Computed values

When Bi2HgF8 (C2/m) is calculated with DFT-HSE06, the computed least direct gap is 5.18 eV.